First-principles data

Formula; Symmetry; System; Functional; V/N [Å3/atom]
AlLuO3; P21/m; -; r2SCAN meta-GGA; 11.1
In3AlN4; C2/m; -1% uniaxial strain parallel to [001]; PET-OMAD-S (machine-learned potential); 11.5
SiAl7; P4/mmm; -; PET-OMat-S (machine-learned potential); 16.2
GaGeSbTe4; I-4m2; -; GGA-PBEsol; 28.5